First-principles data

Q: What does DFT-r2SCAN give for C3H4AgN3 [Pna21] (remark: signs depend on the cell's orientation)?
A: The second-harmonic coefficient (d31) is -1.20 pm/V, the second-harmonic coefficient (d32) is 0.70 pm/V and the second-harmonic coefficient (d33) is 0.19 pm/V.

Q: What does r2SCAN+rVV10 give for Bi3InS6 [R3m] (T/K = 300)?
A: The lattice thermal conductivity is 1.4 W/(m K), the isotopically pure lattice thermal conductivity is 1.4 W/(m K), the lattice thermal conductivity in 100 nm grains is 1.2 W/(m K), the lattice thermal diffusivity is 0.93 mm²/s, the isochoric heat capacity is 1.55 MJ/(m³ K) and the heat capacity weighted anharmonic linewidth percent of frequency is 5.8.

Q: What does r2SCAN and r2SCAN+rVV10 give for Ba2SnSe3F2 [Pnma]?
A: The electronic permittivity is 4.72, the ionic permittivity is 5.37, the refractive index is 2.17, the birefringence is 0.143, the reflectance below the gap is 0.137 and the electronic polarisability is 26.8 Å³ per formula unit.

Task: estimate the DFT-r2SCAN result for LaYbS3 [Pnma] (T/K = 600).
Answer: lattice thermal conductivity within one 100 nm grain (a) 0.87 W/(m K), lattice thermal conductivity within one 100 nm grain (b) 0.69 W/(m K) and lattice thermal conductivity within one 100 nm grain (c) 0.65 W/(m K)

Task: estimate the r2SCAN+U result for Li3FeF6 [Pna21].
Answer: spontaneous polarisation 0.0 μC/cm², switching barrier upper bound 13.9 meV/atom, polar well depth upper bound 13.9 meV/atom and non-polar reference's energy above the crystal 13.9 meV/atom

Q: What does r2SCAN+U give for Mn2FeNbO6 [R3]?
A: The rms displacement at 298 K (Mn, c) is 0.090 Å, the rms displacement at 298 K (Mn, perpendicular to c) is 0.077 Å, the rms displacement at 298 K (Fe, c) is 0.072 Å, the rms displacement at 298 K (Fe, perpendicular to c) is 0.068 Å, the rms displacement at 298 K (Nb, c) is 0.063 Å and the rms displacement at 298 K (Nb, perpendicular to c) is 0.063 Å.

Q: What does r2SCAN+rVV10 give for praseodymium oxybromide [P4/nmm] (T/K = 600)?
A: The lattice thermal conductivity (a) is 3.7 W/(m K), the lattice thermal conductivity (b) is 3.7 W/(m K) and the lattice thermal conductivity (c) is 1.0 W/(m K).

Q: What does r2SCAN+U give for FrNbV2O8 [P-3m1]?
A: The mean on site force constant (Fr) is 26 N/m, the mean on site force constant (Nb) is 416 N/m, the mean on site force constant (V) is 785 N/m and the mean on site force constant (O) is 239 N/m.